We ran DFT (r2SCAN) on a (010)-oriented thallium(I) triiodide surface (Pnma, #62) (t_film = 12.4 Å) and found that its electron affinity (EA) is 4.45 eV.